Simulation summary

(010) Li₂VMoO₄ surface [No. 12], film thickness 6.9 Å
functional: DFT (PBEsol)
mean nearest-neighbour distance: 1.951 Å
extent of the slab's atomic coordinates along the surface normal: 5.730 Å
min. internuclear distance: 1.893 Å

NaAgSc₂Te₂Se₂ [No. 123]
functional: DFT (r2SCAN)
mean density of states in a window of roughly ±0.4 eV centred on E_F: 0.260 states/eV per atom

Ga₁₀PN₅As₄ [No. 6]
functional: PET-OMat-S (machine-learned potential)
formation energy: -0.13 eV/atom

(100) beta-tin-type indium antimonide surface [No. 119], film thickness 11.6 Å
functional: DFT (PBE)
work function: 4.34 eV
measured: InSb (F-43m): work function = 4.77 eV (300 K, photoelectric emission)

MnAsO₃ [No. 160]
functional: DFT (PBEsol)
atomic volume: 12.5 A^3/atom

(100) D022 titanium trialuminide surface [No. 139], film thickness 7.6 Å
functional: DFT (LDA)
mean density of states in a window of roughly ±0.2 eV centred on E_F: 0.744 states/eV per atom

YHfNi₄ [No. 216]
functional: DFT (r2SCAN)
mean density of states in a window of roughly ±0.4 eV centred on E_F: 0.674 states/eV per atom
ΔH_mix relative to HfNi₂ (Fd3̄m) and YNi₂ (Fd3̄m): 57.28 meV atom⁻¹

NbMo2 [P-3m1], (0001) surface, 5.6 Å film
functional: DFT (PBE)
mean density of states in a window of roughly ±0.2 eV centred on E_F: 1.266 states/eV per atom

NaLi₂C₃ [No. 44]
functional: DFT (r2SCAN)
effective mass of electrons: 0.77 m_0

(112̄0) YAlN₂ surface [No. 156], film thickness 6.9 Å
functional: PBE0@PBE
ionization potential: 5.09 eV

(010) beta-sodium aluminate surface, film thickness 7.1 Å
functional: HSE06@PBE
electron affinity: 2.45 eV

Si₃Ge [No. 115], neutral Cu in an interstitial position, 32-atom supercell, Si-rich conditions
functional: DFT (PBE)
defect formation enthalpy ΔH_f: 1.59 eV

Ga₃Al₃N₂P₄ [No. 8]
functional: PET-OMat-S (machine-learned potential)
modulus of rigidity (Hill average): 51.93 GPa
Young's modulus (Voigt–Reuss–Hill average): 130.8 GPa
ν_VRH: 0.259
Vickers hardness (empirical model): 7.841 GPa

(010) BeZn₂S₂Se surface [No. 44], film thickness 11.1 Å
functional: DFT (r2SCAN)
ionization potential: 6.05 eV

InGa₃As₂Sb₂ [No. 6]
functional: DFT (PBEsol)
atomic volume: 26.9 A^3/atom

WPBr [No. 160], 2D sheet, layer count 3
functional: PBE+D3(BJ)
mean nearest-neighbour distance: 2.500 Å
out-of-plane distance between the outermost atoms: 15.81 Å
average spacing between adjacent layers: 6.182 Å